Simulation summary

germanium at the coincidence-lattice interface of rhodium (111) with the oxygen-terminated (0001) face of α-quartz SiO2, most stable solute position, Γ = 1/0.81 atoms/nm², 13:4 interface supercell, twisted by 13.9°, SiO2 lattice strained -1.5% and -1.5%; r²SCAN (remark: an idealized interface, with no sites tried inside the SiO2); smallest Ge-O spacing around the Ge solute: 1.76 angstrom; smallest Ge-Rh spacing around the Ge solute: 2.29 angstrom; Bader charge of the Ge solute: 1.91 e; Ge solute Voronoi volume: 10.9 Å³